Simulation summary

Q: What does DFT-PBE give for ZnO (space group F-43m)?
A: The a-axis length is 4.618 Å, the volumetric mass density is 5.488 g cm⁻³, the mean nearest-neighbour distance is 2.000 Å and the mean separation ⟨d⟩ between zinc and its 4 closest neighbors is 2.000 Å.
Experiment gives it a = 4.47 Å (zinc-blende). Experiment gives ZnO (zincite, P63mc) a density of 5.6 g/cm³.

Task: estimate the DFT-PBEsol result for La3TiAl2O9 (space group P-3m1) (remark: doubtful: it includes the strain energy of another functional's geometry).
Answer: E_form -3.28 eV/atom

Q: What does MACE-MPA-0 (machine-learned potential) give for GaBNAs (space group Pmn21)?
A: The E_form is -0.17 eV/atom.

Q: What does DFT-PBE give for the (010) face of Pd5PtGe3 (space group Amm2) (thickness t = 17.3 Å)?
A: The mean density of states in a window of roughly ±0.2 eV centred on E_F is 0.260 states/eV per atom.

Q: What does DFT (LDA) give for the (110) face of cubic LaOF (space group F-43m) (thickness t = 6.1 Å)?
A: The electron affinity (EA) is 1.23 eV.

Q: What does PBE0@PBE give for a nanosheet of In5GaTe3Se3 (space group Cm) (1 layer thick) (remark: doubtful)?
A: The electron affinity (EA) is 3.51 eV.

Task: estimate the PBE+D3(BJ) result for Ta substituting for Sn (site 2 of 4) in Sn4S5Se3 (space group P3m1) (8.33% Ta).
Answer: a-axis length 3.727 Å, unit-cell edge length c 23.61 Å, ⟨d⟩ from the doped site to its 6 NNs 2.484 Å and relative change in mean atomic volume -0.273 %

Task: estimate the DFT (LDA) result for Sn3GeS6Se2 (space group C2/m).
Answer: bulk modulus B 46 GPa

Q: What does DFT-PBEsol give for the (10-10) face of hcp Zn (space group P63/mmc) (thickness t = 9.0 Å) (remark: doubtful)?
A: The mean density of states in a window of roughly ±0.4 eV centred on E_F is 0.308 states/eV per atom.

Task: estimate the SevenNet-l3i5 (machine-learned potential) result for Al8P4SbAs3 (space group R3m).
Answer: stiffness matrix element C44 28.72 GPa, maximum phonon frequency at Γ (simulation cell) 389.4 1/cm and energy relative to the composition-weighted average of Al2PAs and Al2PSb in their R3m forms 13.18 meV atom⁻¹

Task: estimate the optB88-vdW result for a nanosheet of TaWS4 (space group Cm) (2 monolayers).
Answer: energy of cleavage 0.50 J m-2

Q: What does vdW-DF-cx give for the (111) face of cuprite (Cu2O) (thickness t = 7.3 Å)?
A: The electron affinity (EA) is 4.33 eV.
Measurements on Cu2O (cuprite, Pn-3m) find an electron affinity of 3.3 eV (approximate).